First-principles data

| formula | system | functional | remark | result |
|---|---|---|---|---|
| the gas-phase ligand exchange GeCl3CH2CH3 + Zn(C2H5)2 → GeCl2(CH2CH3)2 + Zn(C2H5)Cl | - | ωB97X-D3(BJ) | - | reaction entropy at 298 K and 1 bar -18.5 J/(mol K); zero-point contribution to the reaction enthalpy 4.0 kJ/mol |
| gas-phase reaction Mo(N(CH3)2)4 + Si(OH)(NH2)3 → Mo(OSi(NH2)3)(N(CH3)2)3 + HN(CH3)2 | second reactant: a molecular model of a silanol on nitride; surface modeled: silicon nitride | ωB97X-D3(BJ) | the new group bends back onto the metal, which a surface may not allow | reaction entropy at 298 K and 1 bar -6.9 J/(mol K); zero-point contribution to the reaction enthalpy 7.6 kJ/mol |
| gas-phase reaction HfCpCl3 + Si(NH2)(OSiH3)3 → Hf(NH2)CpCl2 + SiCl(OSiH3)3 | second reactant: a molecular model of an amino group on oxide; surface modeled: silicon oxynitride | ωB97X-D3(BJ) | - | reaction entropy at 298 K and 1 bar -8.1 J/(mol K) |
| protolytic ligand substitution of GaF3(g) with CH3C(O)OH(g) that produces Ga(CH3C(O)O)F2(g) and releases HF(g) | - | ωB97X-D3(BJ) | - | reaction entropy at 298 K and 1 bar -29.7 J/(mol K); zero-point contribution to the reaction enthalpy -6.3 kJ/mol |